trigonal ZrTe₂O₈ (P3̄m1)
functional: r²SCAN
calculated energy gap: 3.19 eV

TaSiC2 (P3m1), +2.25% biaxial strain in the (0001) plane, other dimensions held
functional: GGA-PBEsol
calculated energy gap: 0.00 eV

PbHgSe₂, 2D sheet
functional: HSE03
calculated energy gap: 0.90 eV

rock-salt ZnO
functional: GW (G0W0@PBE)
calculated energy gap: 1.87 eV
experiment: ZnO (hexagonal, P63mc): band gap 3.3 eV

cubic Lu₂Sn₂O₇ (Fd3̄m)
functional: HSE
calculated energy gap: 4.37 eV

rhombohedral MgZnGe₂O₆ (R3), keeping the MgZnSn₂O₆ lattice
functional: GGA-PBEsol
calculated energy gap: 1.76 eV

CrOCl, 2D sheet, biaxial in-plane strain ε = +0.8%
functional: LDA (VWN)
calculated energy gap: 0.48 eV

tetragonal Sr₂TiSnO₆ (P4/m)
functional: RPBE
calculated energy gap: 2.45 eV

Cd5ZnSSe5 (Cm), +2.4% uniaxial strain along [010]
functional: HSE06@PBE
calculated energy gap: 1.43 eV

rhombohedral GaAlN₂ (R3m), R3m-ordered, unlike-pair fraction 25%
functional: r2SCAN+rVV10
calculated energy gap: 2.87 eV

CoPtNi2Si4 (Pm)
functional: MS2
calculated energy gap: 0.00 eV

rhombohedral Li₂TaNbO₆ (R3)
functional: HSE06@PBE
calculated energy gap: 6.04 eV

Mn2PI (R-3m)
functional: r²SCAN
remark: not the ground state
calculated energy gap: 0.00 eV

YAl3O6 (C2/m)
functional: RPBE
calculated energy gap: 4.59 eV

tetragonal IrCo₂Ga₃ (P4/mmm), at a pressure of 6 GPa
functional: GGA-PBE
calculated energy gap: 0.00 eV

Sc2InAlO6 (P-6m2)
functional: HSE
calculated energy gap: 4.06 eV

trigonal GeSi₂ (P3m1), (112̄0) biaxial strain, ε = -1.6%
functional: GGA-PBEsol
calculated energy gap: 0.18 eV

tetragonal Na₂CaZnF₆ (P4/mmm)
functional: HSE06@PBE
calculated energy gap: 6.36 eV

monoclinic GaAl₂BN₄ (Pm)
functional: HSE
calculated energy gap: 4.88 eV

alpha-cristobalite SiO2 (P41212), at 3 GPa
functional: r2SCAN+rVV10
calculated energy gap: 6.60 eV
experiment: SiO2 (hexagonal, P3121) at ambient pressure: band gap 8.9 eV (direct)

rhombohedral Ti₃NbC₄ (R3̄m), keeping the Zr₃NbC₄ lattice
functional: GGA-PBE
calculated energy gap: 0.00 eV

monoclinic HfTiV₂O₈ (Cm)
functional: GGA-PBEsol
calculated energy gap: 0.00 eV

In4Ga4SSe7 (Pm)
functional: HSEsol
calculated energy gap: 1.17 eV

Ge3Si (Pmn21), -0.75% uniaxial strain along [001]
functional: HSE
calculated energy gap: 0.77 eV